DFT results

crystal & case & method & remark & result \\
\hline
Ti-site Ru at the (131) twin boundary in the C54 phase of TiSi$_2$ & Γ = 1/0.73 atoms/nm², orthorhombic axes labelled so that a < b < c & RPBE & not checked against measurements & segregation energy at the most stable site, relative to a substitutional site in bulk TiSi$_2$ (negative = favorable segregation) -0.27 eV \\
Sb substituting for Si at the coincidence interface of C54 TiSi2(001) with Si-terminated 3C-SiC(111) & one solute atom per 0.59 nm², matched at 3:7 surface cells, rotated by 10.7°, SiC strained by 1.6% and 1%, with a the shortest axis and c the longest & r²SCAN & not checked against measurements; an idealized interface, with no sites tried inside the SiC & segregation energy at the most stable site, relative to a substitutional site in bulk TiSi$_2$ (negative = favorable segregation) -0.17 eV \\
substitutional Cl on the Ti site at the coherent C54 TiSi$_2$(001)/O-terminated α-quartz SiO$_2$(0001) interface & one solute atom per 0.59 nm², matched at 1:1 surface cells, rotated by 0.1°, SiO$_2$ strained by -2.9% and -3.4%, with a the shortest axis and c the longest & RPBE & not checked against measurements; an idealized interface, with no sites tried inside the SiO2; the solute relaxes over 1 Å off that site & segregation energy at the most stable site, relative to a substitutional site in bulk TiSi$_2$ (negative = favorable segregation) -3.91 eV \\
Cl substituting for Ti at the coincidence interface of C54 TiSi2(001) with Ru(0001) & interface of 1:3 surface cells with one solute atom in each 0.79 nm², lattices rotated 29.9° relative to each other, Ru strain components 2% and 1.4%, shortest cell edge a and longest c & GGA-PBEsol & not checked against measurements; an idealized interface, with no sites tried inside the Ru & segregation energy at the most stable site, relative to a substitutional site in bulk TiSi$_2$ (negative = favorable segregation) -1.23 eV \\
Cl substituting for Ti at the metastable form of the coincidence interface of C54 TiSi2(001) with N-terminated TiN(111) & substituting for Ti 1.4 Å from the interface plane, one solute atom per 1.38 nm², matched at 7:19 surface cells, rotated by 4.2°, TiN strained by -3.1% and -3.6%, with a the shortest axis and c the longest & r²SCAN & not checked against measurements; an idealized interface, with no sites tried inside the TiN; the clean interface may be only metastable & E$_{seg}$ relative to a substitutional site in bulk TiSi$_2$ (negative if bound) -2.44 eV \\
As substituting for Si at the coincidence interface of C54 TiSi2(001) with Ta-terminated WC-type TaN(0001) & substituting on the most open Si site, one solute atom per 1.38 nm², matched at 7:19 surface cells, rotated by 4.2°, TaN strained by -1.2% and -1.8%, with a the shortest axis and c the longest & r²SCAN & not checked against measurements; an idealized interface, with no sites tried inside the TaN; the host has moments that may be an artifact & E$_{seg}$ relative to a substitutional site in bulk TiSi$_2$ (negative if bound) 0.05 eV \\
B substituting for Si at the metastable form of the coincidence interface of C54 TiSi2(001) with N-terminated wurtzite AlN(000-1) & one solute atom per 0.79 nm², matched at 4:9 surface cells, rotated by 0.1°, AlN strained by 2.5% and 1.9%, with a the shortest axis and c the longest & GGA-PBEsol & not checked against measurements; an idealized interface, with no sites tried inside the AlN; the clean interface may be only metastable & segregation energy at the most stable site, relative to a substitutional site in bulk TiSi$_2$ (negative = favorable segregation) -1.20 eV \\